Simulation summary

Calculations on an O vacancy in a stack of amorphous HfO2 between W(110) electrodes with 6.2 more O per nm² (3.6 Å from the electrode's outer plane at interface 2, in the amorphous HfO2, at a site bonded to 4 Hf, 8.8×10¹³ per cm²) with LAK (remark: one site in one model; only its sign was checked against measurements) yield a shift in electron barrier height (positive if the EWF increases) of 0.04 eV.